Relaxed structures from a DFT study of Ni on Ga's site at the As core of the perfect 60° dislocation in GaAs (F-43m)

They can include metastable forms and reference structures, such as a clean host or a free molecule. Learned potentials proposed many of the starting structures, and made any amorphous part.

The defect in the dipole's cell (As288Ga287Ni, net moment 1 μB), relaxed in r2SCAN:
576
Lattice="18.9511 -19.7375 -0.8986 22.6495 19.7375 0.508 0 0 16.0337" pbc="T T T"
As 24.818 -0.434 -0.22
As 23.009 -3.709 0.021
Ga 18.319 -2.876 0.005
Ga 25.316 -2.87 0.022
Ga 23.178 -6.174 0.148
As 16.079 -3.748 0.089
As 20.676 -16.864 0.193
Ga 23.061 -16.044 0.179
As 23.204 -13.571 0.229
Ga 25.567 -12.78 0.246
As 25.612 -10.282 0.234
Ga 20.93 -9.455 0.225
As 20.871 -6.992 0.169
As 27.957 -6.915 0.215
Ga 16.26 -6.191 0.227
As 30.337 -3.43 0.194
Ga 16.136 -16.034 0.26
As 16.282 -13.579 0.322
Ga 18.588 -12.741 0.262
As 18.625 -10.284 0.268
Ga 27.953 -9.434 0.28
Ga 30.3 -5.987 0.278
Ga 14.067 -9.478 0.384
As 14.003 -7.054 0.388
Ga 11.644 -3.015 0.449
As 11.149 -0.65 0.427
As 11.785 -10.292 0.505
Ga 32.882 -2.736 0.493
Ga 9.464 -6.359 0.61
As 40.48 -0.437 0.637
As 7.158 -7.051 0.716
As 9.464 -3.972 0.734
As 33.515 -0.317 0.731
Ga 35.93 0.445 0.685
As 36.473 2.868 0.831
Ga 5.177 -2.851 0.867
Ga 1.278 0.432 0.994
Ga 32.143 3.965 1.003
Ga 34.448 7.039 0.956
As 5.751 -0.441 1.053
Ga 8.167 0.365 1.073
As 29.907 3.103 1.141
As 32.134 6.353 1.055
As 8.84 2.771 1.154
Ga 27.563 7.071 1.237
Ga 29.813 10.278 1.157
Ga 11.361 3.46 1.288
As 11.32 6.013 1.263
Ga 13.652 6.932 1.337
As 13.66 9.453 1.282
As 27.522 9.492 1.252
Ga 22.974 10.283 1.348
Ga 25.333 13.592 1.333
Ga 25.443 3.741 1.415
As 18.406 6.157 1.414
As 25.313 6.186 1.353
Ga 20.712 6.985 1.406
As 20.67 9.446 1.376
Ga 16.004 10.277 1.352
As 23.03 12.739 1.375
As 16.068 12.766 1.354
Ga 18.43 13.561 1.392
As 18.637 16.025 1.45
As 25.51 16.043 1.407
Ga 21.018 16.869 1.448
As 16.254 2.841 1.477
As 23.208 2.86 1.51
Ga 18.554 3.692 1.502
As 14.459 -0.533 1.585
Ga 16.683 0.395 1.692
Ga 23.611 0.42 1.739
As 21.352 -0.441 1.759
As 28.271 -0.356 1.785
As 19.508 -3.715 2.032
Ga 21.785 -2.882 1.994
As 26.599 -3.654 2.072
Ga 14.931 -2.926 2.088
Ga 28.947 -2.769 2.128
Ga 30.273 0.899 2.074
As 17.218 -16.881 2.248
Ga 19.557 -16.027 2.206
Ga 22.051 -12.741 2.234
As 22.095 -10.272 2.231
Ga 24.426 -9.458 2.228
As 17.415 -7.011 2.232
As 24.386 -6.979 2.169
Ga 19.694 -6.171 2.165
Ga 26.713 -6.134 2.195
As 19.719 -13.566 2.258
Ga 15.188 -12.729 2.342
As 29.12 -10.311 2.303
Ga 17.485 -9.459 2.278
As 31.477 -6.881 2.312
As 15.2 -10.293 2.373
Ga 12.87 -6.27 2.418
As 12.754 -3.859 2.417
Ga 10.637 -9.522 2.529
Ga 33.857 -6.118 2.454
As 34.023 -3.634 2.502
As 10.61 -7.121 2.583
Ga 36.464 -2.859 2.559
Ga 6.072 -6.21 2.745
As 36.997 -0.431 2.672
Ga 39.388 0.42 2.65
As 6.16 -3.78 2.844
Ga 8.459 -3.09 2.783
Ga 32.583 0.727 2.78
Ga 35.473 3.785 2.856
As 35.547 6.207 2.936
As 2.29 -0.417 3.027
Ga 4.666 0.437 3.042
As 33.18 3.083 2.975
As 9.069 -0.729 3.083
As 5.22 2.865 3.099
Ga 7.663 3.633 3.146
Ga 30.998 7.11 3.082
As 30.964 9.512 3.137
Ga 28.762 3.897 3.162
As 7.765 6.121 3.171
As 28.719 6.305 3.223
Ga 10.143 6.897 3.244
As 12.671 2.711 3.33
As 24.112 9.455 3.345
Ga 12.488 10.326 3.265
Ga 26.393 10.303 3.272
As 26.425 12.738 3.319
As 26.596 2.911 3.425
Ga 14.989 3.641 3.439
As 14.879 6.128 3.364
As 21.882 6.16 3.415
Ga 17.206 6.97 3.404
Ga 24.161 7.006 3.361
As 17.18 9.447 3.365
Ga 19.509 10.266 3.38
As 19.573 12.731 3.395
Ga 21.902 13.566 3.387
As 22.101 16.024 3.45
Ga 24.437 16.89 3.424
Ga 13.146 0.244 3.46
As 19.764 2.859 3.531
Ga 22.037 3.705 3.499
As 17.9 -0.443 3.741
Ga 20.158 0.413 3.728
Ga 27.035 0.495 3.735
As 24.811 -0.433 3.792
As 23.005 -3.71 4.032
Ga 18.333 -2.878 4.02
Ga 25.312 -2.87 4.032
As 16.098 -3.751 4.109
As 20.656 -16.859 4.21
Ga 23.035 -16.025 4.205
As 23.195 -13.558 4.244
As 25.609 -10.272 4.248
Ga 20.93 -9.456 4.236
As 20.867 -6.993 4.181
As 27.958 -6.917 4.223
Ga 16.265 -6.192 4.239
Ga 23.176 -6.176 4.16
As 30.339 -3.43 4.202
Ga 16.14 -16.036 4.27
As 16.283 -13.579 4.334
Ga 25.557 -12.762 4.268
Ga 18.589 -12.743 4.273
As 18.623 -10.283 4.28
Ga 27.955 -9.437 4.288
Ga 30.3 -5.987 4.286
Ga 14.071 -9.483 4.395
As 14.012 -7.062 4.404
Ga 11.644 -3.025 4.436
As 11.137 -0.652 4.411
As 11.788 -10.296 4.506
Ga 32.887 -2.736 4.501
Ga 9.471 -6.38 4.617
As 7.16 -7.06 4.721
As 9.471 -3.999 4.735
As 40.437 -0.436 4.659
As 33.525 -0.317 4.738
Ga 35.942 0.444 4.693
As 36.476 2.869 4.84
Ga 5.165 -2.86 4.866
Ga 8.123 0.335 5.041
Ga 1.205 0.444 5.033
Ga 32.143 3.964 5.01
Ga 34.449 7.036 4.96
As 5.706 -0.443 5.056
As 29.907 3.102 5.148
As 32.135 6.352 5.061
As 8.824 2.743 5.154
Ga 27.562 7.068 5.245
Ga 29.813 10.271 5.164
Ga 11.354 3.454 5.288
As 11.316 6.006 5.27
Ga 13.65 6.927 5.343
As 13.657 9.449 5.29
As 27.521 9.487 5.26
Ga 25.329 13.585 5.339
Ga 25.442 3.739 5.424
As 18.404 6.154 5.422
As 25.312 6.184 5.361
Ga 20.71 6.983 5.414
As 20.668 9.444 5.384
Ga 16.001 10.274 5.36
Ga 22.972 10.28 5.356
As 23.025 12.736 5.382
As 16.064 12.762 5.363
Ga 18.424 13.558 5.402
As 25.5 16.037 5.415
As 16.25 2.839 5.486
As 23.206 2.858 5.519
Ga 18.552 3.689 5.509
As 18.625 16.022 5.46
Ga 20.999 16.865 5.463
As 14.444 -0.538 5.584
Ga 16.671 0.392 5.695
As 21.347 -0.44 5.782
As 28.272 -0.357 5.791
Ga 23.607 0.419 5.756
Ga 21.785 -2.882 6.009
As 19.506 -3.713 6.053
As 26.6 -3.656 6.079
Ga 14.927 -2.923 6.094
Ga 28.947 -2.77 6.135
Ga 30.276 0.897 6.076
Ga 19.555 -16.027 6.23
As 22.096 -10.273 6.245
Ga 24.427 -9.461 6.247
As 24.387 -6.982 6.181
Ga 19.692 -6.17 6.18
Ga 26.714 -6.137 6.203
As 17.216 -16.882 6.265
As 19.719 -13.566 6.273
Ga 22.051 -12.741 6.256
As 29.119 -10.317 6.312
Ga 17.482 -9.454 6.291
As 17.41 -7.004 6.251
As 31.477 -6.884 6.321
Ga 15.186 -12.726 6.354
As 15.197 -10.289 6.391
Ga 12.868 -6.268 6.424
As 12.749 -3.855 6.418
Ga 10.642 -9.54 6.534
Ga 33.856 -6.12 6.464
As 34.022 -3.635 6.514
As 10.618 -7.145 6.584
Ga 36.462 -2.86 6.576
Ga 6.067 -6.223 6.747
As 36.993 -0.431 6.692
Ga 39.381 0.42 6.684
As 6.148 -3.793 6.84
Ga 8.445 -3.115 6.77
Ga 32.585 0.727 6.783
Ga 35.473 3.788 6.865
As 35.545 6.211 6.946
As 9.034 -0.747 7.05
As 2.264 -0.418 7.034
Ga 4.628 0.438 7.045
As 33.18 3.084 6.982
As 5.208 2.861 7.108
Ga 30.998 7.105 7.089
As 30.965 9.505 7.144
Ga 7.652 3.622 7.151
Ga 28.762 3.895 7.17
As 7.763 6.111 7.178
As 28.719 6.302 7.23
As 12.665 2.711 7.333
Ga 10.141 6.89 7.255
Ga 12.487 10.322 7.274
Ga 26.39 10.297 7.279
As 26.419 12.732 7.326
As 26.597 2.91 7.433
Ga 14.983 3.642 7.444
As 14.876 6.127 7.372
As 21.879 6.156 7.423
Ga 17.204 6.968 7.412
Ga 24.158 7.002 7.369
As 17.178 9.445 7.373
As 24.109 9.45 7.352
Ga 19.507 10.264 7.388
As 19.57 12.729 7.404
Ga 21.898 13.563 7.396
Ga 24.428 16.886 7.432
Ga 13.133 0.245 7.457
As 19.758 2.857 7.54
Ga 22.033 3.7 7.508
As 22.094 16.021 7.458
Ga 20.13 0.41 7.747
Ga 27.04 0.495 7.742
As 17.858 -0.441 7.765
As 24.818 -0.435 7.799
As 23.009 -3.71 8.041
Ga 18.315 -2.874 8.036
Ga 25.316 -2.871 8.041
As 16.07 -3.733 8.134
As 20.667 -16.862 8.228
Ga 23.051 -16.042 8.236
Ga 20.93 -9.455 8.246
As 20.87 -6.992 8.189
As 27.957 -6.92 8.231
Ga 23.178 -6.174 8.168
As 30.337 -3.433 8.21
Ga 16.136 -16.035 8.282
As 16.282 -13.58 8.343
As 23.202 -13.571 8.261
Ga 25.57 -12.793 8.295
Ga 18.587 -12.741 8.284
As 18.624 -10.283 8.288
As 25.613 -10.292 8.262
Ga 27.954 -9.441 8.298
Ga 16.252 -6.179 8.257
Ga 30.299 -5.99 8.295
Ga 14.063 -9.469 8.411
As 13.995 -7.041 8.427
Ga 11.63 -3.01 8.43
As 11.101 -0.64 8.364
As 11.784 -10.291 8.524
Ga 32.883 -2.736 8.511
Ga 9.474 -6.412 8.61
As 7.157 -7.07 8.724
As 9.478 -4.035 8.706
As 40.462 -0.437 8.681
As 33.515 -0.317 8.748
Ga 35.931 0.445 8.706
As 36.472 2.869 8.85
Ga 5.159 -2.873 8.863
As 5.67 -0.449 9.045
Ga 8.048 0.357 8.964
Ga 32.144 3.965 9.019
Ga 34.448 7.04 8.973
Ga 1.248 0.437 9.075
As 32.134 6.354 9.071
As 8.812 2.733 9.163
As 29.907 3.103 9.157
Ga 29.811 10.263 9.169
Ga 11.341 3.443 9.29
As 11.311 5.999 9.283
Ga 27.561 7.064 9.252
As 13.656 9.446 9.299
As 27.518 9.482 9.266
Ga 25.325 13.583 9.345
Ga 25.442 3.737 9.431
As 18.4 6.15 9.431
As 25.311 6.181 9.369
Ga 13.647 6.924 9.352
Ga 20.707 6.979 9.423
As 20.665 9.441 9.392
Ga 16.001 10.273 9.369
Ga 22.969 10.277 9.364
As 23.023 12.733 9.389
As 16.066 12.762 9.373
Ga 18.428 13.558 9.413
As 25.493 16.035 9.419
As 16.238 2.84 9.495
As 23.206 2.857 9.527
Ga 18.546 3.684 9.519
As 18.632 16.023 9.473
Ga 21.011 16.866 9.481
As 14.333 -0.513 9.657
Ga 16.606 0.388 9.723
As 21.352 -0.442 9.782
As 28.273 -0.357 9.8
Ga 23.61 0.419 9.759
Ga 21.786 -2.883 10.015
As 19.508 -3.715 10.055
As 26.602 -3.656 10.088
Ga 14.892 -2.899 10.123
Ga 28.948 -2.77 10.144
Ga 30.274 0.9 10.089
Ga 19.555 -16.026 10.24
As 24.389 -6.981 10.186
Ga 19.693 -6.171 10.185
Ga 26.715 -6.137 10.211
As 17.215 -16.882 10.272
As 19.719 -13.566 10.28
Ga 22.051 -12.741 10.263
As 22.097 -10.273 10.251
As 29.12 -10.318 10.32
Ga 17.482 -9.456 10.297
Ga 24.428 -9.459 10.25
As 17.412 -7.008 10.253
As 31.477 -6.883 10.329
Ga 15.185 -12.727 10.361
As 15.198 -10.291 10.394
Ga 12.841 -6.237 10.447
Ga 33.856 -6.119 10.472
As 12.699 -3.808 10.454
As 34.021 -3.634 10.521
Ga 10.636 -9.527 10.552
As 10.598 -7.128 10.61
Ga 36.462 -2.86 10.583
Ga 6.054 -6.246 10.75
Ga 8.422 -3.222 10.736
As 36.99 -0.43 10.698
Ga 39.379 0.421 10.69
As 6.119 -3.824 10.838
Ga 32.581 0.728 10.796
As 8.906 -0.842 10.915
Ga 35.471 3.788 10.874
As 33.179 3.084 10.992
As 35.544 6.21 10.956
As 2.346 -0.423 11.069
Ga 4.767 0.403 11.136
As 5.245 2.843 11.132
Ga 30.997 7.109 11.099
Ga 7.71 3.54 11.238
Ga 28.762 3.897 11.179
As 7.781 6.064 11.204
As 28.718 6.304 11.24
As 30.961 9.51 11.156
Ga 10.14 6.888 11.271
Ga 12.487 10.322 11.283
Ga 26.385 10.288 11.287
As 26.409 12.719 11.33
As 12.636 2.774 11.38
As 26.597 2.911 11.441
As 14.876 6.132 11.384
As 21.877 6.155 11.432
Ga 17.206 6.969 11.421
Ga 24.156 6.999 11.377
As 17.18 9.446 11.383
As 24.105 9.446 11.36
Ga 19.51 10.265 11.398
As 19.576 12.731 11.414
Ga 21.907 13.566 11.408
As 19.758 2.857 11.548
Ga 14.986 3.649 11.459
Ga 22.033 3.7 11.515
As 22.115 16.023 11.473
Ga 24.456 16.891 11.456
Ga 13.06 0.346 11.583
Ga 20.141 0.411 11.741
As 17.875 -0.445 11.75
As 24.817 -0.434 11.806
Ga 27.039 0.496 11.75
As 23.01 -3.71 12.047
Ga 18.321 -2.878 12.036
Ga 25.316 -2.871 12.048
As 16.08 -3.745 12.123
As 20.67 -16.864 12.23
Ga 23.056 -16.039 12.23
As 20.871 -6.993 12.195
As 27.958 -6.918 12.239
Ga 23.179 -6.175 12.174
As 30.338 -3.431 12.219
Ga 16.135 -16.035 12.289
As 16.282 -13.579 12.349
As 23.205 -13.568 12.263
Ga 25.572 -12.779 12.285
Ga 18.587 -12.741 12.29
As 18.625 -10.284 12.294
As 25.613 -10.283 12.262
Ga 20.93 -9.455 12.252
Ga 27.955 -9.438 12.304
Ga 16.256 -6.189 12.256
Ga 30.3 -5.988 12.303
As 10.853 -0.668 12.277
Ga 14.064 -9.475 12.411
As 13.998 -7.049 12.418
As 11.783 -10.291 12.533
Ga 11.532 -3.043 12.491
Ga 32.883 -2.736 12.519
Ga 9.449 -6.395 12.643
As 7.139 -7.066 12.741
As 40.462 -0.436 12.681
Ga 35.93 0.445 12.713
As 9.382 -4.011 12.771
As 33.516 -0.317 12.757
Ga 5.24 -2.799 12.875
As 36.472 2.869 12.858
As 6.086 -0.452 13.017
Ni 8.593 0.096 13
Ga 32.142 3.966 13.028
Ga 34.447 7.04 12.982
Ga 1.248 0.431 13.065
As 32.133 6.355 13.08
As 8.895 2.542 13.201
As 29.906 3.105 13.166
Ga 29.805 10.265 13.183
Ga 11.278 3.478 13.337
As 11.322 6.023 13.298
Ga 27.56 7.065 13.262
As 13.66 9.454 13.308
As 27.515 9.484 13.277
Ga 25.442 3.738 13.44
As 18.404 6.155 13.44
As 25.31 6.182 13.378
Ga 13.652 6.934 13.367
Ga 20.711 6.984 13.432
As 20.672 9.446 13.402
Ga 16.004 10.278 13.378
Ga 22.977 10.285 13.373
As 23.041 12.743 13.399
As 16.068 12.766 13.381
Ga 18.43 13.561 13.42
Ga 25.349 13.6 13.355
As 25.56 16.053 13.427
As 16.244 2.843 13.505
As 23.206 2.858 13.535
Ga 18.551 3.688 13.527
As 18.634 16.025 13.479
Ga 21.013 16.867 13.485
As 14.388 -0.526 13.614
Ga 16.641 0.393 13.695
As 21.353 -0.442 13.784
As 28.273 -0.357 13.808
Ga 23.611 0.419 13.765
Ga 21.786 -2.883 14.02
As 19.508 -3.716 14.06
As 26.601 -3.655 14.096
Ga 14.9 -2.927 14.1
Ga 30.273 0.9 14.095
Ga 19.556 -16.025 14.238
As 24.389 -6.98 14.194
Ga 19.694 -6.171 14.191
Ga 26.715 -6.136 14.218
Ga 28.948 -2.77 14.152
As 17.216 -16.881 14.278
As 19.719 -13.565 14.285
Ga 22.052 -12.74 14.263
As 22.097 -10.272 14.257
As 29.121 -10.306 14.33
Ga 17.483 -9.458 14.303
Ga 24.428 -9.458 14.255
As 17.414 -7.01 14.257
As 31.478 -6.879 14.338
Ga 15.185 -12.727 14.367
As 15.198 -10.291 14.398
Ga 12.853 -6.259 14.438
As 12.716 -3.839 14.439
Ga 33.857 -6.117 14.48
As 34.022 -3.633 14.529
Ga 10.635 -9.527 14.56
As 10.602 -7.127 14.618
Ga 36.463 -2.859 14.589
As 36.991 -0.43 14.704
Ga 39.38 0.42 14.691
Ga 6.074 -6.196 14.772
Ga 8.454 -3.024 14.822
Ga 32.58 0.728 14.803
As 6.165 -3.762 14.872
Ga 35.471 3.788 14.882
As 2.395 -0.425 15.021
Ga 4.85 0.401 14.984
As 33.178 3.084 15
As 35.544 6.21 14.964
As 9.098 -0.646 15.12
As 5.267 2.85 15.111
Ga 7.724 3.583 15.112
Ga 30.997 7.109 15.109
Ga 28.762 3.897 15.189
As 7.782 6.091 15.186
As 28.719 6.304 15.249
As 30.962 9.51 15.165
Ga 10.142 6.906 15.272
Ga 12.49 10.328 15.291
Ga 26.395 10.306 15.298
As 26.429 12.743 15.347
As 12.665 2.725 15.354
As 14.881 6.131 15.392
As 21.882 6.16 15.44
Ga 17.207 6.972 15.431
Ga 24.161 7.007 15.386
As 17.182 9.45 15.39
As 24.114 9.456 15.37
Ga 19.512 10.268 15.406
As 19.579 12.734 15.42
Ga 21.911 13.569 15.411
Ga 24.469 16.896 15.436
Ga 13.149 0.263 15.533
As 26.597 2.911 15.45
Ga 14.98 3.645 15.469
Ga 22.036 3.703 15.523
As 22.125 16.026 15.471
As 19.762 2.859 15.556
Ga 20.143 0.411 15.744
As 17.877 -0.441 15.751
Ga 27.04 0.496 15.759
